DFT results

| Compound | Space group | Case | Method | Remark | Result |
|---|---|---|---|---|---|
| ordered ZnTe0.8Se0.2(01-11) surface | P3m1 | - | r2SCAN+rVV10 | perhaps lowered by a distortion | specific surface energy 0.47 J m⁻² |
| HgGa4Sb4Te(11-20) surface | R3m | - | r2SCAN+rVV10 | - | ionisation energy 4.84 eV |
| HfTeO5(1 0 -2) surface | C2/c | - | DFT (r2SCAN) | - | specific surface energy 1.08 J m⁻² |
| TaNbMo | Fmm2 | - | DFT (r2SCAN) | - | mean atomic volume 17.1 A^3/atom |
| Sb3SeS3 | P-1 | - | r2SCAN+D4 | - | elastic shear modulus 9 GPa; Young modulus 22 GPa |
| SrGd2O4 | Pnma | Cl interstitial defect (Cl_i) | DFT (r2SCAN) | with one O atom pushed out of its site | lattice volume expansion due to a single chlorine interstitial 23.5 Å3 |
| InSbSe(1 0 0) surface | C2/m | - | r2SCAN+rVV10 | - | specific surface energy 0.16 J m⁻² |
| Sb2OSe2 | C2/m | - | r2SCAN+rVV10 | - | theoretical density 5.80 g/cm^3; energy relative to competing phases 6 meV/atom; atomization energy per atom 3.44 eV/atom |
| Al31Sn | Pm-3m | - | DFT (r2SCAN) | - | theoretical density 3.02 g/cm^3; energy relative to competing phases 34 meV/atom; N(EF) 0.36 per eV per atom |
| TiZn | Fd-3m | - | DFT (r2SCAN) | - | heat of formation -0.17 eV/atom |
| Ag2S3 | Fdd2 | Sb-for-S substitution (SbS) | the study of a defect (r2SCAN+rVV10, along one configuration coordinate) | - | defect emission linewidth (FWHM) at T = 300 K 0.22 eV; total Huang-Rhys (HR) factor of the defect centre 6.9 |
| PbPtTe(1 0 0) surface | P2_13 | - | DFT (r2SCAN) | - | specific surface energy 0.59 J m⁻² |
| Ga2Si2O7 | P2_1/c | - | an optimally tuned hybrid (PBE-based) | - | optimally tuned αSR 34.0 %; Wannier function spread (tuning orbital) 0.87 Å² |
| NaNd(SO4)2(0 0 1) surface | P-1 | - | DFT (r2SCAN) | - | Ead of H2O on a metal(loid) cation -0.96 eV; Ead of NH3 on a metal(loid) cation -1.13 eV; E_ads(H2O) − E_ads(NH3) on a metal or metalloid ion 0.17 eV |
| TbInGe2O7 | C2 | - | hybrid DFT (HSE06) | 4f levels left out | theoretical direct gap Eg^dir 4.71 eV |
| Ba24CrZr5O36(1 2 0) surface | P-1 | - | DFT (r2SCAN) | - | specific surface energy 0.67 J m⁻² |